First-principles data

W on Hf's site next to a vacancy of O in monoclinic HfO2 (P21/c) (on the O site with 4 Hf neighbours at a mean 2.20 Å, net spin 2 μB at charge +2 and 1 μB at charge +1, in a metastable form at charge +2) was studied in DD-r2SCAN, where its generalised configuration coordinate offset ΔQ between the +2 and +1 charge states equals 3.66 amu^½ Å and its maximum displacement of any atom between the q = +2 and q = +1 geometries equals 0.17 Å.

Ni on Zr's site in monoclinic ZrO2 (P21/c) (net spin 1 μB at charge -1 and 2 μB at charge -2) was studied in r2SCAN, where its generalised configuration coordinate offset ΔQ between the -1 and -2 charge states equals 1.97 amu^½ Å and its maximum displacement of any atom between the q = -1 and q = -2 geometries equals 0.23 Å.

Within r2SCAN, a rhodium atom occupying a gallium lattice site in zinc-blende GaAs (total magnetic moment 0 μB for q = +2 and 1 μB for q = +1) (remark: one charge would lose its carrier to a band) is found to have a generalised configuration coordinate offset ΔQ between the +2 and +1 charge states of 2.36 amu^½ Å and a maximum displacement of any atom between the q = +2 and q = +1 geometries of 0.10 Å.

A platinum–carbon defect pair (Pt_Si–C_i) in Si-I (total spin moment of 1 μB in the +1 charge state and 0 μB in the 0 charge state, with a metastable structure in the 0 charge state) was studied in r2SCAN (remark: the same atoms are lower as another defect), where its generalised configuration coordinate offset ΔQ between the +1 and 0 charge states equals 0.91 amu^½ Å and its maximum displacement of any atom between the q = +1 and q = 0 geometries equals 0.05 Å.

An osmium atom occupying a tin lattice site in rutile SnO2 (P4_2/mnm) (total spin moment of 2 μB in the +2 charge state and 3 μB in the +1 charge state, with a metastable structure in the +2 charge state) was studied in r2SCAN (remark: a lower electronic state was found), where its generalised configuration coordinate offset ΔQ between the +2 and +1 charge states equals 1.30 amu^½ Å and its maximum displacement of any atom between the q = +2 and q = +1 geometries equals 0.06 Å.

a near-interface H_i at the GaN(0001)/Al2SiO5 interface (amorphous Al2SiO5 side of interface 2, 3.3 Å in, GaN N face (000-1), bonds to 1 O when q = +1, to 2 Al when q = -1) was studied in HSE06 (remark: one site in one model; includes a wider rearrangement of the stack; not converged with the cell's size; this method missed its lab check; includes rebonding), where its mass-weighted structural difference between the equilibrium geometries in charge states +1 and -1 equals 18.2 amu^½ Å.

Within HSE06, H interstitial defect in the vicinity of the orthorhombic Hf0.5Zr0.5O2(100)/a-SiO2 interface (6.2 Å inside o-Hf0.5Zr0.5O2 from interface #2, 1 O neighbours at charge +1, 1 Hf and 1 Zr neighbours at charge -1) (remark: one site in one model; its depth differs with its charge; this method missed its lab check; includes rebonding) is found to have a mass-weighted structural difference between the equilibrium geometries in charge states +1 and -1 of 7.4 amu^½ Å.

The phosphorus vacancy in 3C-GaP (total magnetic moment 0 μB for q = +1 and 1 μB for q = 0) was studied in DD-r2SCAN (remark: one charge is never the lowest (negative U)), where its generalised configuration coordinate offset ΔQ between the +1 and 0 charge states equals 4.90 amu^½ Å and its maximum displacement of any atom between the q = +1 and q = 0 geometries equals 0.34 Å.